When Hg₂SiGeP₄ [I4̄, No. 82] is calculated with WC, the hole effective mass (harmonic mean over directions) is 0.132 m_e.
We ran LDA on Mg5S4Te [I-4m2] (+1.5% biaxial strain in the (001) plane) and found that its V/N is 24.2 Å³/atom.
We ran HSE on MgP4 [P21/c] and found that its formation energy from the elements is -0.39 eV per atom.
When CdBi₂Te₂Se₂ [C2, No. 5] is calculated with GGA-PBEsol, the V/N is 30.1 Å³/atom.
We ran mBEEF on Ga₂SiO₅ [Pnnm, No. 58] (remark: doubtful: it includes the strain energy of another functional's geometry) and found that its formation energy from the elements is -2.45 eV per atom.
When Ni3Sn-type Ni₃In (+1.5% (112̄0) biaxial strain) is calculated with r²SCAN, the wavenumber of the lowest-lying optical phonon at the Brillouin zone centre (negative if imaginary) is 83.47 1/cm.
When V2Fe [P-3m1] (at 7.5 GPa) is calculated with r²SCAN (remark: without LO-TO splitting), the highest optical phonon frequency at Γ is 334 1/cm.
We ran GGA-PBEsol on CaZn₃V₂O₈ [R3̄m, No. 166] and found that its V/N is 11.1 Å³/atom.
We ran LDA on Li₂TlAsS₄ [I4̄2m, No. 121] and found that its bulk modulus B is 37 GPa.
We ran GGA-PBEsol on ScGa₄AlP₆ [P3m1, No. 156] and found that its wavenumber of the lowest-lying optical phonon at the Brillouin zone centre (negative if imaginary) is 17.92 1/cm, its average electronic part of the relative permittivity is 10.34, its static refractive index n(0) averaged over directions is 3.216 and its refractive index difference n_e − n_o is 0.017.
When Sr₃GeO [Imma, No. 74] is calculated with HSE, the wavenumber of the lowest-lying optical phonon at the Brillouin zone centre (negative if imaginary) is 10.34 1/cm.
We ran r²SCAN on Rb₂InSbTe₄ [P2/m, No. 10] (with the lattice vectors of Rb₂YSbTe₄) (remark: doubtful) and found that its static relative permittivity is 40.4.